Within detailed balance with unit sticking on r²SCAN+rVV10//rev-vdW-DF2, (CH3)3CNH2 on the (111) surface of nickel (remark: the same calculation in rev-vdW-DF2 missed its lab check on binding energies) is found to have a desorption rate constant at 200 °C, log10(k/s⁻¹) of 3.5, a desorption rate constant at 300 °C, log10(k/s⁻¹) of 5.9 and a desorption rate constant at 400 °C, log10(k/s⁻¹) of 7.5.
Within PBE0-D3(BJ)/SMD//B3LYP-D4, the aqueous cleavage of the Al-O bond of Al(OH)2(H2O)-OSi(OH)3 (a cluster model of a silicate of Al) by water (hydrolysis in pure water, 3 additional explicit water molecules) (remark: this method missed its lab check; includes the metal's uptake of water; the metal may hold too few waters; forms with a further bridge, which can be much lower, were left out) is found to have a free energy of the pre-reaction complex with respect to the isolated reactants at 25 °C of -22.7 kJ/mol, a Gibbs energy of the activated complex for aluminum–oxygen bond rupture minus that of the isolated reactants at 25 °C of 21.4 kJ/mol and a relative Gibbs energy of the post-reaction complex (25 °C, separated reactants as zero) of 1.3 kJ/mol.